Simulation summary

* cubic TiN (Fm3̄m, no. 225), freestanding (110) thin film (t = 1.8 nm), thickness 12 ML, temperature 300 K, current direction [11̄0]: r2SCAN meta-GGA (remark: not checked against measurements; magnetic here, unlike the bulk, perhaps spuriously; functionals differ widely on its moments) width-normalised Sharvin conductance G_Sh/W 17.8 G₀/nm, Sharvin conductance per unit cross section G_Sh/A 0.769 ×10¹⁵ S/m², Sharvin conductance per unit area relative to the bulk value 0.612, conductivity ratio σ/σ_bulk assuming equal, constant relaxation times 0.384, fraction of the ballistic conductance carried by the more conductive spin channel 50 %
* hexagonal MoP (P6̄m2, no. 187), freestanding (0001) thin film (t = 3.02 nm), conduction along [112̄0] at 300 K, 19 layers of atoms, each face ending in phosphorus: PBEsol + non-self-consistent spin-orbit coupling on rescaled r2SCAN geometries (remark: not checked against measurements) width-normalised Sharvin conductance G_Sh/W 21.9 G₀/nm, Sharvin conductance per unit cross section G_Sh/A 0.566 ×10¹⁵ S/m², Sharvin conductance per unit area relative to the bulk value 0.902, conductivity ratio σ/σ_bulk assuming equal, constant relaxation times 0.668